First-principles data

removal of a neutral SiH3O fragment from SiCl3(OSiH3)⁺ in vacuum to leave SiCl3⁺ | ωB97M-V//ωB97X-D3(BJ) (remark: not checked against measurements) | energy change on dissociation at 0 K: 2.89 eV
gas-phase reaction SiCl3(CH2CH2CH3) + Si(NH2)(OSiH3)3 → SiCl2(NH2)(CH2CH2CH3) + SiCl(OSiH3)3, second reactant: a molecular model of an amino group on oxide; surface modeled: silicon oxynitride | ωB97X-D3(BJ) | S(TS) − ΣS(isolated starting reactants) at 298 K and 1 bar for step 2 of 2 on the singlet path: -246.2 J/(mol K) | change in zero-point energy from the free reactants to the transition state of step 2 of 2 on the singlet surface: 13.0 kJ mol⁻¹
Mo5Al22 (Fdd2) | rev-vdW-DF2 | V/N: 15.5 Å³/atom
oxygen vacancy near the interface of a HfO2/SiO2 bilayer on (001)-oriented Si0.75Ge0.25 strained to the lattice parameter of Si, 2.2 Å into the amorphous SiO2 from interface 1, the upper (001) face of Si0.75Ge0.25 against SiO2, at a site bonded to 2 Si | TASK (remark: one site in one model; shallow levels aren't counted) | charge state stable throughout the band gap of Si0.75Ge0.25: 0.00 e
clean W(110) surface, reaction [C2H5S]* + MoCl5 → Cl* + [C2H5S]MoCl4 at a full inhibitor layer of ethanethiol (bound by EtSH → C2H5S* + ½ H2; 6.1 per nm²), 1.48 nm² cell, gas at 10 Pa | transition-state theory on rev-vdW-DF2//r2SCAN+rVV10 (remark: not checked against measurements; each molecule is taken to wait as the bound ion; with estimated vibrations) | log10 of the reverse rate constant in s⁻¹ at 400 °C: 11.5 | lg of the reactive collision probability at the surface at 400 °C: -12.6
free-standing (111) slab of polar orthorhombic (Pca21) ZrO2 with 5 cation layers, polar axis c, at +3% biaxial strain, with 1 × (OH⁻ added on the positive face and H⁺ added on the negative face) per 49 Å² cell | r2SCAN+rVV10 (remark: not checked against measurements) | eff. coordination no., cation layer 1 from the positive-polarization side: 5.7 | eff. coordination no., cation layer 2 from the positive-polarization side: 6.5 | eff. coordination no., cation layer 3 from the positive-polarization side: 6.5 | eff. coordination no., cation layer 4 from the positive-polarization side: 6.5 | eff. coordination no., cation layer 5 from the positive-polarization side: 5.5
clean TiN (100) facet, reaction MoCl5 → MoCl4* + Cl* at a full inhibitor layer of trichloro(propyl)silane (bound by Si(nPr)Cl3 → SiC3H7Cl2* + Cl*; 1.7 per nm²), less one molecule per cell,, 1.78 nm² cell, gas at 10 Pa | transition-state theory on rev-vdW-DF2//r2SCAN+rVV10 (remark: not checked against measurements; an unconfirmed saddle; its electronic state is in doubt; the product can fall back, so it assumes a further step that takes 1 s; with estimated vibrations) | common logarithm of the net per-site reaction rate in s⁻¹ at 250 °C, competition from other reactions ignored: -0.3 | common logarithm of the net per-site reaction rate in s⁻¹ at 400 °C, competition from other reactions ignored: -0.1 | common logarithm of the net per-site reaction rate in s⁻¹ at 550 °C, competition from other reactions ignored: 0.0
scission of surface-bound CCHCHCC into surface-bound CCHCHC and a carbon adatom on Rh(211) | harmonic transition-state theory on r2SCAN+rVV10//rev-vdW-DF2 (remark: the same calculation in rev-vdW-DF2 missed its lab check on barriers; the slab's lower magnetic state isn't used) | 200 °C forward rate constant, log10(k/s⁻¹): -0.4 | 300 °C forward rate constant, log10(k/s⁻¹): 2.0 | 400 °C forward rate constant, log10(k/s⁻¹): 3.7 | log10 of the backward rate constant in site⁻¹ s⁻¹ at 300 °C and unit coverages: -2.3
OsNb2B2 (P4/mnc, tetragonal), r2SCAN structure | PBEsol | average Fermi velocity: 3.08 ×10⁵ m/s
InGaZnO4 (P2/m), Zn on Ga's site next to Zn on Ga's site, with its cations ordered, in its lowest form at each charge | HSE06 (remark: the supercell may bias an open shell's anisotropy; not checked against measurements) | formation energy change ΔE_form of the defect in charge state 0 for a -1.5% hydrostatic change in cell volume: 123 meV | formation energy change ΔE_form of the defect in charge state 0 for a +1.5% hydrostatic change in cell volume: -129 meV | ΔE_form (-2% biaxial strain, (001) plane, q = 0): 111 meV | ΔE_form (+2% biaxial strain, (001) plane, q = 0): -77 meV | change in defect formation energy at -1% strain under uniaxial stress along [100], charge state 0: 12 meV | change in defect formation energy at +1% strain under uniaxial stress along [100], charge state 0: -13 meV
hydrogenated amorphous silicon carbonitride (a-SiCN:H, 39 at.% H, Si36N22C28H54 cell), one He atom, at one cell's bottleneck, centred 1.88 Å from the nearest atom of the undisturbed glass, closest contact He to H 2.17 Å, at the transition state | r2SCAN+rVV10 (remark: the glass is a bond-switching model) | highest harmonic vibrational wavenumber of the guest in the rigid glass: 300 cm-1 | 2nd highest harmonic frequency of the guest (host atoms fixed): 180 cm-1
an isolated pair of neutral F and Ni atoms, lowest electronic state found, spin-unrestricted | scalar-relativistic Hartree-Fock (remark: unlike r2SCAN's) | N↑ − N↓ at 1.4 Å separation: 3 | N↑ − N↓ at 1.5 Å separation: 3
amorphous multicomponent oxide with In, Ga and Zn cations in a mole ratio of 1:1:4, O atom (bonded to 4 Zn; 2.82 Å from the defect) at interstitial H (charge -1; as H on metal; nearest metals Zn at 1.6 Å, Zn at 1.9 Å, Zn at 2.6 Å, Zn at 2.8 Å and Zn at 2.9 Å) | r2SCAN (remark: not checked against measurements; a learned potential made the glass; usually not the lowest form at this charge; includes a lasting rearrangement of the glass; without the cell's charged background, about 0.2 eV higher per unit of positive charge; with the core hole its sign may differ) | initial-state O 1s binding energy relative to the average for oxygen in the defect-free film: 0.09 eV | O 1s binding energy shift in the initial-state approximation, relative to the same atom without the defect: -0.18 eV
copper (Cu) (Fm-3m, cubic), Al_Cu–S_Cu defect pair, 108-site supercell, 5.13 Å apart, on lattice sites 5.05 Å apart, sharing 1 host neighbour | RPBE on rescaled r2SCAN geometries (remark: the same calculation in r2SCAN missed its lab check on indium's pairs in Cu and Ag) | binding energy (positive for attraction): 0.025 eV
the gas-phase dissociative electron attachment e⁻ + NiO → Ni⁻ + O | PBE0-D3(BJ)//ωB97X-D3(BJ) (remark: not checked against measurements; the double hybrid and the other functionals disagree) | thermochemical threshold at 0 K: 2.57 eV
the gas-phase dissociative electron attachment e⁻ + MoO(NMe2)2 → MoO(NMe2)⁻ + NMe2 | PBE0-D3(BJ)//ωB97X-D3(BJ) (remark: not checked against measurements) | thermochemical threshold at 0 K: 2.44 eV
reaction CO(g) → 1/2 C(s) + 1/2 CO2(g) | RPBE//rev-vdW-DF2 (remark: not checked against measurements) | ΔE_elec of reaction: -1.07 eV | reaction free energy at 200 °C with each gas at 1 bar: -0.57 eV | reaction free energy at 300 °C with each gas at 1 bar: -0.47 eV | reaction free energy at 400 °C with each gas at 1 bar: -0.38 eV
gas-phase dissociative electron attachment e⁻ + RuCpEt(CO)2 → RuEt(CO)2 + Cp⁻ | ωB97M-V//ωB97X-D3(BJ) (remark: not checked against measurements) | thermochemical threshold at 0 K: 1.96 eV
dibarium nitride (Ba2N) (R-3m, rhombohedral) | PBEsol + Boltzmann transport with electron-phonon scattering (remark: the same calculation in r2SCAN missed its lab check on Hall coefficients for a constant mean free path; without dispersion, so weakly bound layers or chains may lie too far apart; so anisotropic that a polycrystal's value can lie far from the mean) | ordinary R_H (B ∥ a, B → 0, 295 K): -9.11 ×10⁻¹⁰ m³/C | 295 K low-field ordinary Hall coefficient (B along c, electrons negative, holes positive): -7.60 ×10⁻¹⁰ m³/C | orientationally averaged weak-field ordinary Hall coefficient at 295 K: -8.61 ×10⁻¹⁰ m³/C | phonon-limited μ_H at 295 K (from directional averages): 7.7 cm2/V·s
amorphous In-Ga-Zn oxide (In:Ga:Zn = 2:1:1), O atom (bonded to 3 In and 1 Zn; 3.12 Å from the defect) at an O vacancy holding one H (charge -1; as H on metal; the missing O was bonded to 3 In and 1 Zn; nearest metals Zn at 1.9 Å, In at 2.2 Å, In at 2.2 Å, In at 2.8 Å and Zn at 3.5 Å) | r2SCAN (remark: such values missed their lab check; a learned potential made the glass; it may ionize in a larger cell; metals trap two of the electrons, and in HSE06 such forms are almost never as stable as charge +1) | NQCC C_Q for ¹⁷O: 1.95 MHz | quadrupolar asymmetry parameter η_Q: 0.67
alpha-quartz silica, carbon-boron pair (CO–BSi), charge 0, spin 1/2, about C1 symmetry, nucleus: O with 1 B at 1.35 Å and 1 Si at 1.61 Å, 2.46 Å from the atom with the most spin | r2SCAN on HSE06 geometries (remark: in a test radical the isotropic part was over 25% off the all-electron value) | ¹⁷O isotropic hyperfine coupling constant: -23.2 MHz | electron–nuclear dipolar coupling constant T for ¹⁷O (A∥ = A_iso + 2T): -2.41 MHz
HfO2 in non-crystalline form, reaction Hf-O + H2 → Hf-H + H-O of one molecule with one Hf-O bond, at one 1.91 Å bond picked for a low product, with the attacked Hf bonded to 6 O, and the leaving O to 2 Hf at an angle of 140° to the bond, with the molecule beside it, before it reacts | r2SCAN+rVV10 (remark: a learned potential made the glass; other bonds change too) | Hf–O distance for the scissile bond (attacked to departing atom): 1.91 Å | r(Hf_attacked–H_mol) for the molecule's attacking atom: 3.66 Å | H···H distance (attacking atom of the molecule to transferred atom): 0.75 Å | O(leaving)–H(transferred) distance: 2.29 Å
amorphous In-Ga-Zn oxide (In:Ga:Zn = 1:3:6), O atom (neighbours Zn at 1.94 Å (which has 4 O), Zn at 1.95 Å (5 O), Zn at 1.97 Å (4 O), In at 2.08 Å (6 O)), defect-free, quenched sample 2, 1 eV broadening, energy scale calibrated to ZnO's measured peak | LAK with a full core hole on r2SCAN geometries (remark: such values missed their lab check; a learned potential made the glass) | onset energy of the oxygen K-edge NEXAFS spectrum at the 0.25 Mb level: 532.36 eV | center of gravity of the O K-edge absorption from 528 to 548 eV: 538.66 eV | energy of the 1st of 2 peaks in the oxygen K-edge X-ray absorption spectrum: 535.7 eV | energy position of oxygen K-edge XANES peak 2 of 2: 539.1 eV
ZrO2:Ba (Pca2₁, 3.12% cation-site substitution, 1.56% of O sites vacant for charge balance), (001) film at 0% biaxial strain, one quasi-random Zr31BaO63 cell, single domain, axis 1 the long one and 3 along the polarization as counted from fluorite | PBEsol (remark: not checked against measurements) | second-order elastic constant C44: 79 GPa | second-order elastic constant C55: 78 GPa | second-order elastic constant C66: 107 GPa
dissociation of adsorbed Mo(NH2)Br into adsorbed Mo(NH)Br and H on Mo/N-terminated β-Mo2N(001) | harmonic transition-state theory on RPBE//rev-vdW-DF2 (remark: the program warned about an electronic state) | 200 °C forward rate constant, log10(k/s⁻¹): 1.6 | 300 °C forward rate constant, log10(k/s⁻¹): 3.7 | 400 °C forward rate constant, log10(k/s⁻¹): 5.1
annealed fcc Ir(111) surface with 3.9 randomly deposited O atoms per nm², mean of 2 samples, 102 Å² surface cell | LAK + Boltzmann transport (remark: the same calculation in r2SCAN missed its lab check) | surface diffuseness 1 − p (0 = fully specular): 0.927 | (ρ − ρ_bulk)·d per surface of a thick film: 5.49 μΩ cm nm
amorphous multicomponent oxide with In, Ga and Zn cations in a mole ratio of 3:1:1, In atom (bonded to 5 O; to 6 O without the defect; 2.47 Å from the defect) at an O vacancy holding one H (charge +1; as H on metal; the missing O was bonded to 2 In, 1 Ga and 1 Zn; nearest metals Ga at 1.9 Å, In at 2.4 Å, In at 2.5 Å, Zn at 2.6 Å and In at 3.4 Å) | HSE06 on r2SCAN geometries (remark: such values missed their lab check, which had only other elements; a learned potential made the glass) | QCC C_Q for In-115: 146 MHz
gaseous SiHF2, name: difluorosilyl radical | binary-encounter-Bethe (BEB) theory on Hartree-Fock orbitals with an ωB97M-V threshold (remark: not checked against measurements) | peak position of the electron-impact ionization cross section: 96 eV
molybdenum (Mo), substitutional niobium (NbMo) | RPBE (remark: the same calculation in PBEsol missed its lab check) | isotropic elastic dipole (positive for lattice expansion): 3.2 eV
2H-molybdenum disulphide (P6_3/mmc, hexagonal), vacancy-oxygen pair (VS–OS), 2H polytype, at the measured lattice, charge 0, C3v symmetry, local vibrational mode: the highest of 2 | r2SCAN | harmonic vibrational frequency: 580 cm-1 | harmonic wavenumber after ¹⁶O → ¹⁸O isotopic substitution of the defect's oxygen: 554 cm-1
beta-silicon nitride (P6_3/m, hexagonal), oxygen-oxygen pair (O_i–O_i), in its lowest form at each charge | r2SCAN (remark: not checked against measurements) | defect relaxation volume for q = 0: 12.8 Å3 | slope of the defect formation energy versus biaxial strain in the (001) plane (tensile positive) for charge state 0: -278 meV/% | rate of change of the formation energy with uniaxial-stress tensile strain along [100], q = 0, lowest value over orientations: -124 meV/% | maximum ∂E_form/∂ε over orientations, uniaxial tension along [100] with lateral relaxation, charge state 0: -16 meV/%
Hf (P63/mmc), Cu migration by the vacancy mechanism, on Hf's site, paired with a vacancy of Hf | optB86b-vdW on r2SCAN geometries (remark: the same calculation in r2SCAN missed its lab check on differences between solutes) | intrinsic diffusion activation energy (equilibrium vacancies): 3.00 eV | activation energy of diffusion at a fixed vacancy concentration: 0.68 eV